DFT results

formula	symmetry	system	functional	result	experiment
cubic TiH2	-	-	DFT-PBEsol	lattice parameter a 4.376 Å	a = 4.447 Å (fcc, made under electron beam, 0.4 Mrad/s, X-ray diffraction)
ordered In0.5Al0.5P	P-4m2	-	DFT-r2SCAN	lattice parameter a 4.016 Å; unit cell dimension c 11.38 Å	-
YNbO4	Imm2	-	DFT-r2SCAN	lattice parameter a 4.012 Å; unit-cell edge length b 6.574 Å; unit cell dimension c 9.975 Å; theoretical density 3.103 g/cm^3; avg. NN distance r_NN 1.941 Å; minimum interatomic distance 1.826 Å	YNbO4 (C2/c): density = 5.52 g/cm³
Sc3Ga5BAl3N12	P31m	-	DFT-r2SCAN	lattice parameter a 5.518 Å; unit cell dimension c 10.31 Å; theoretical density 4.540 g/cm^3; avg. NN distance r_NN 1.874 Å; mean nearest-neighbour (NN) distance of gallium for a coordination number of 4 1.974 Å	-
WMo2S3Se3	Cm	-	r2SCAN+D3(BJ)	lattice parameter a 12.88 Å; unit-cell edge length b 3.240 Å; unit cell dimension c 9.834 Å; theoretical density 6.780 g/cm^3; avg. NN distance r_NN 2.437 Å; lattice angle β of the conventional cell 122.2 degrees	-
YSc2InN4	I-4m2	substitutional Zr on the Sc site (Zr_Sc) (site 1 of 2), 1 of 8 replaced	DFT-PBE	lattice parameter a 4.682 Å; unit cell dimension c 9.374 Å; mean dopant-site bond length (CN = 6) 2.272 Å; relative variation of the volume per atom 0.530 %	-
La2TaNbO8	P2	Lu substituting for La (site 1 of 2), 1 in 4	DFT-r2SCAN	lattice parameter a 5.242 Å; unit-cell edge length b 5.641 Å; unit cell dimension c 5.432 Å; mean dopant-site bond length (CN = 8) 2.398 Å; relative variation of the volume per atom -3.442 %	-
LiPF6	R-3	Nb substituting for P, 1 in 4	DFT-r2SCAN	lattice parameter a 4.895 Å; unit cell dimension c 12.92 Å; mean dopant-site bond length (CN = 6) 1.897 Å; relative variation of the volume per atom 7.432 %	-